First-principles data

Ge3 S2 Se1 Y6 (C2/m, no. 12) | DFT (PBEsol) | cell volume per atom 23.0 A^3/atom
In1 Sn1 Zr2 (P4/mmm, no. 123) | DFT (LDA) | cell volume per atom 20.9 A^3/atom